First-principles data

## wurtzite AlN in which Si replaces 4.17% of the cations and C replaces 4.17% of the anions, σ = 0, single SQS configuration, Al₄₆Si₂C₂N₄₆
r2SCAN+rVV10 results
effective CN of C: 3.8
mean bond length around C: 1.883 Å

## rocksalt AlN co-doped with 8.33% Hf on the cation sublattice and 8.33% C on the anion sublattice, σ = 0, single SQS configuration, Al₄₄Hf₄C₄N₄₄
r2SCAN+rVV10 results
effective CN of C: 5.8
mean bond length around C: 2.071 Å

## HfO₂:C (6.25 cat%) in the monoclinic P21/c phase, σ = 0, single SQS configuration, Hf₃₀C₂O₆₄
r2SCAN+rVV10 results
effective CN of C: 3.0
mean bond length around C: 1.284 Å
effective CN of Hf: 6.6
mean bond length around Hf: 2.123 Å
effective CN of O: 3.1
mean bond length around O: 2.041 Å

## C-doped Pbcn HfO₂ (3.12 cat.% C), σ = 0, single SQS configuration, Hf₃₁CO₆₄
r2SCAN+rVV10 results
effective CN of C: 3.0
mean bond length around C: 1.299 Å
effective CN of Hf: 5.7
mean bond length around Hf: 2.074 Å
effective CN of O: 2.8
mean bond length around O: 2.037 Å

## antipolar orthorhombic (Pbca) HfO2 with C on 12.5% of the cation sites, stress-free, one quasi-random Hf28C4O64 cell
r2SCAN+rVV10 results
effective CN of C: 3.0
mean bond length around C: 1.288 Å
effective CN of Hf: 6.4
mean bond length around Hf: 2.119 Å
effective CN of O: 2.8
mean bond length around O: 1.957 Å

## layered hexagonal (held flat) AlN with Ti on 4.17% of the cation sites and C on 4.17% of the anion sites, stress-free, one quasi-random Al46Ti2C2N46 cell
r2SCAN+rVV10 results
effective CN of C: 5.0
mean bond length around C: 1.966 Å

## wurtzite AlN in which Si replaces 2.08% of the cations and C replaces 2.08% of the anions, σ = 0, single SQS configuration, Al₄₇SiCN₄₇
r2SCAN+rVV10 results
effective CN of C: 3.8
mean bond length around C: 1.881 Å

## tetragonal (P42/nmc) ZrO2 with C on 6.25% of the cation sites, stress-free, one quasi-random Zr30C2O64 cell
r2SCAN+rVV10 results
remark: the tetragonal cell is distorted, and is tetragonal only on average
effective CN of C: 3.0
mean bond length around C: 1.292 Å
effective CN of Zr: 6.4
mean bond length around Zr: 2.138 Å
effective CN of O: 3.1
mean bond length around O: 2.059 Å